DFT-LDA predicts that LaYAl2O6 (space group P4/mmm) (2 + 2 superlattice) has a formation energy from the elements of -3.7 eV per atom.
SCAN+rVV10 gives VTe2 (space group P-3m1) a formation energy from the elements of -0.4 eV per atom.